DFT results

GW (G0W0@HSE06) predicts that Zn3InAlS6 (R3) (on the lattice of Zn3InAlSe6) has a calculated VBM–CBM gap of 3.30 eV.

BEEF-vdW predicts that La2Ni4AlSi3 (P-4m2) has a DOS near E_F (about ±0.2 eV) of 0.700 states/eV per atom.